{"formula": "Bi3InZn3", "sg": "P3", "xc": "r²SCAN+rVV10", "cell volume per atom [Å^3/atom]": 26.8}
{"formula": "As2S2Sr5", "sg": "Pmc2_1", "xc": "r2SCAN meta-GGA", "cell volume per atom [Å^3/atom]": 30.3}
{"formula": "La2O7W", "sg": "P2_12_12_1", "xc": "r²SCAN+rVV10", "mass density [g cm⁻³]": 7.51, "ΔE vs. competing phases [meV per atom]": 48, "cohesive energy [eV/atom]": 6.62}
{"formula": "Cu5LaSi", "sg": "P-62m", "xc": "r2SCAN meta-GGA", "mass density [g cm⁻³]": 7.21, "ΔE vs. competing phases [meV per atom]": 102, "cohesive energy [eV/atom]": 4.20, "density of states at the Fermi level [per eV per atom]": 0.42}
{"formula": "LiSbSe2", "sg": "C2/c", "xc": "r²SCAN+rVV10", "heat of formation [eV/atom]": -0.72}
{"formula": "GeTe6Y2Zr", "sg": "Cm", "xc": "r²SCAN+rVV10", "mass density [g cm⁻³]": 5.65, "ΔE vs. competing phases [meV per atom]": 57, "cohesive energy [eV/atom]": 4.50}
{"formula": "Mg3RuO6", "sg": "R-3", "xc": "r2SCAN meta-GGA", "heat of formation [eV/atom]": -2.12}
{"formula": "BaIn2Ge2As2", "sg": "R-3m", "xc": "r²SCAN+rVV10", "bulk modulus B [GPa]": 55}
{"formula": "Fe3NaO5", "sg": "Pnnm", "xc": "r²SCAN+U", "G [GPa]": 64, "modulus of elasticity in tension [GPa]": 164}
{"formula": "AlNb4O10", "sg": "P4_2/mnm", "xc": "r2SCAN meta-GGA", "mass density [g cm⁻³]": 5.52, "ΔE vs. competing phases [meV per atom]": 36, "cohesive energy [eV/atom]": 6.72, "density of states at the Fermi level [per eV per atom]": 0.14}
{"formula": "Ca2Gd2O5", "sg": "C2/m", "xc": "r2SCAN meta-GGA", "heat of formation [eV/atom]": -3.44}
{"formula": "CaNb16O40", "sg": "I4/mmm", "xc": "r2SCAN meta-GGA", "remark": "the magnetic order is undecided", "largest local moment [Bohr magnetons]": 0.07, "saturation magnetisation μ_0M_s [T]": 0.02, "modulus of the electron spin polarization P(EF) [%]": 34}
{"formula": "Bi2CoTe5", "sg": "C2/m", "xc": "r²SCAN+rVV10", "mass density [g cm⁻³]": 7.69, "ΔE vs. competing phases [meV per atom]": 170, "cohesive energy [eV/atom]": 2.89, "density of states at the Fermi level [per eV per atom]": 0.30}
{"formula": "Mn3Fe6Ir3Ga4", "sg": "Cm", "xc": "r2SCAN meta-GGA", "G [GPa]": 67, "modulus of elasticity in tension [GPa]": 177}
{"formula": "Hf3Na4RbTe14Ti4", "sg": "P-3m1", "xc": "r2SCAN meta-GGA", "mass density [g cm⁻³]": 5.87, "ΔE vs. competing phases [meV per atom]": 40, "cohesive energy [eV/atom]": 3.86, "density of states at the Fermi level [per eV per atom]": 0.24}
{"formula": "MgGe2Bi2", "sg": "R-3m", "xc": "r²SCAN+rVV10", "mass density [g cm⁻³]": 7.41, "ΔE vs. competing phases [meV per atom]": 180, "cohesive energy [eV/atom]": 2.93, "density of states at the Fermi level [per eV per atom]": 0.26}